DFT results

BaCd4La (F-43m), -1.5% uniaxial strain along [001] by PET-OMAD-S (machine-learned potential) -> V/N 26.5 A^3/atom